Simulation summary

Task: estimate the r2SCAN+rVV10 result for potassium mercury sulfide (K2HgS2) (Pbcm, No. 57).
Answer: heat of formation -1.0 eV per atom